First-principles data

| crystal | symmetry | case | theory | remark | result |
|---|---|---|---|---|---|
| amorphous In-Zn mixed oxide with a molar In-to-Zn ratio of 1:1 | - | O atom (neighbours Zn at 1.96 Å (which has 4 O), Zn at 1.98 Å (4 O), In at 2.17 Å (5 O), In at 2.35 Å (6 O); 2.43 Å from the defect) at interstitial H (charge -1; as H on metal; nearest metals Zn at 1.6 Å, In at 1.9 Å, Zn at 2.4 Å, Zn at 2.7 Å and In at 2.8 Å) | r2SCAN ΔSCF | not checked against measurements; a learned potential made the glass; usually not the lowest form at this charge; without the cell's charged background, about 0.2 eV higher per unit of positive charge | ΔBE(O 1s) relative to the O mean in the defect-free film -0.13 eV |
| bixbyite indium(III) oxide | Ia3̄, #206 | N-on-O substitution next to a Si-on-In substitution, charge +3, C1 symmetry, local vibrational mode: the 2nd highest of 6, shared by the defect's N and Si | HSE06 at r2SCAN's lattice | its lab check passed, but had no case like this | harmonic frequency 791 cm^-1 |
| second intermediate in the aqueous cleavage of the Si-N bond of Si(NH2)3-N(SiH3)2 (a cluster model of silicon nitride) by HF with acetic acid | - | 3 further explicit waters, etchant at 1 mol/L, its parts already together, associative path; at this point: adduct | ωB97M-V/SMD//B3LYP-D4 | - | Wiberg bond index of the Si–N bond to the leaving group 0.73; IAO net charge q(Si) of the central atom 1.77 e; IAO partial charge of the leaving nitrogen atom -1.33 e; WBI(Si–F, new bond) 0.48 |
| amorphous phase of In-Ga-Zn-O with 1:1:2 cation stoichiometry | - | O atom (bonded to 1 In and 3 Zn; 3.54 Å from the defect) at an O vacancy (charge +2; the missing O was bonded to 1 In, 1 Ga and 2 Zn; nearest metals Zn at 2.4 Å, In at 2.4 Å, Zn at 2.6 Å, Ga at 2.8 Å and Ga at 3.6 Å) | LAK on r2SCAN geometries | such values missed their lab check; a learned potential made the glass; includes a lasting rearrangement of the glass | ¹⁷O C_Q 3.15 MHz |
| gas-phase dissociative ionization e⁻ + TiCpF → TiCp + F⁺ + 2 e⁻ | - | - | B2GP-PLYP-D3(BJ)//ωB97X-D3(BJ) | not checked against measurements; a ground state's spin is unsure | thermodynamic energy threshold E_thr at 0 K 24.11 eV |
| gaseous Ru(C2H4)(CO)2 | - | name: dicarbonyl(ethylene)ruthenium | ωB97M-V without VV10//ωB97X-D3(BJ) | not checked against measurements | mean electronic polarisability at zero frequency 13.9 Å^3 |
| lutetium monosilicide | Cmcm, #63 | Lu self-interstitial | r2SCAN + dilute-defect thermodynamics | not checked against measurements | low-temperature effective formation energy at exact stoichiometry 6.83 eV |
| bare W(110) | - | reaction Mo(PhEt)2 → C16H19Mo* + H* (by C-H scission; Mo(PhEt)2 = bis(ethylbenzene)molybdenum) at a full inhibitor layer of acetic acid (bound by AcOH → C2H3O2* + ½ H2; 7.4 per nm²), less one molecule per cell,, 1.48 nm² cell, gas at 10 Pa | transition-state theory on r2SCAN+rVV10 | not checked against measurements; an unconfirmed saddle; with estimated vibrations | activation energy for reaction out of the adsorbed state from the Arrhenius equation at 250 °C 1.60 eV; log₁₀ of the Arrhenius prefactor for the surface reaction starting from the adsorbed state, in s⁻¹, at 250 °C 11.6; lg(k/s⁻¹) for the reaction starting from the adsorbed state, 250 °C -3.8; lg(k_rev/s⁻¹), T = 250 °C 8.4; log10 of the fraction of impinging molecules that react at 250 °C -17.3 |
| O on B's site beside Cl on N's site in free-standing monolayer h-BN | - | - | DFT-HSE06 | the same atoms are lower as another defect; the conduction band edge is a weakly bound state; such values missed their lab check | donor ionization energy (+/0) 4.29 eV; charge-state transition level (0/-) under the CBM 2.36 eV |
| initially bare Si0.5Ge0.5(100), with buckled dimers (p(2×2)), after adsorbing 4.9 HCl per nm² | - | A = 1.23 nm² per surface cell | r2SCAN+rVV10 | a rebuilt layer, which a real surface needn't reach; from a provisional projection; one random arrangement of the alloy | average ICOHP of intact back bonds to Ge and Si before modification, for surface Si that bonds to 1 added H -5.48 eV; ⟨ICOHP⟩ after modification (intact back bonds to Ge and Si, surface Si with 1 added H) -5.43 eV |
| free-standing wurtzite (P6_3mc) ZnO(0001) slab with 2 cation layers | - | 2×2 supercell, 2 F⁻ adsorbed on the positive surface and as many H⁺ on the negative surface per 36 Å² cell | one-shot HSE06 on r2SCAN+rVV10 orbitals and geometries | not checked against measurements; sensitive to the arrangement of H; the k-mesh can miss a band edge | ionization potential (IP) on the positive-polarization side 7.81 eV; ionization energy of the negative polar surface 6.16 eV; P+ surface electron affinity 4.43 eV; EA (negative polar face) 2.79 eV; calculated band gap E_g (counting any surface states) 3.38 eV |
| gas-phase reaction SiCl3(NHEt) → SiCl3(NH2) + C2H4 | - | - | CCSD(T)//PBE0-D3(BJ) | not checked against measurements | one-step enthalpy of the transition state relative to the reactants at 298 K 309.9 kJ mol⁻¹ |
| Nb((CH₃)₃CN)(N(CH₃)₂)3 + H₂O → Nb((CH₃)₃CNH)(N(CH₃)₂)3(OH) addition channel in the gas phase | - | - | PW6B95-D3(BJ)//ωB97X-D3(BJ) | not checked against measurements | enthalpy change from reactants to products at 298 K -52.9 kJ mol⁻¹ |
| film of SiO₂ on (001) Si₀.₇₅Ge₀.₂₅ fully strained to Si | - | Si atom (bonded to 3 O at 1.63 to 1.65 Å and 1 Si at 2.41 Å; 1.5 Å from the defect's centre; 1.3 Å into the amorphous SiO2 from the interface) at an O vacancy (charge 0; 2.7 Å into the amorphous SiO2 from the interface) in a stack | HSE06 ΔSCF | atoms' shifts narrowly missed their lab check; one small model of the interface; the alloy is an ordered stand-in; the frozen core made Si's shifts 12% too large in test molecules; includes this model's interface dipole | Si 2p BE shift (reference: mean line position inside defect-free Si₀.₇₅Ge₀.₂₅) 3.13 eV |
| gas-phase dissociation GaMe2(NC4H8)⁻ → GaMe2 + NC4H8⁻ | - | ligand: pyrrolidino | ωB97M-V//ωB97X-D3(BJ) | not checked against measurements; the ion is at best metastable | ΔE of dissociation at 0 K 2.65 eV |
| romarchite (tin monoxide) | - | Re-on-Sn substitution, Δμ_i = 0 for all elements, relative to the elemental phases | r2SCAN+rVV10 with HSE06 band edges | an unsure finite-size correction; not checked against measurements | defect formation energy at mid-gap 3.68 eV; defect charge state q (E_F at midgap) 0.00 e |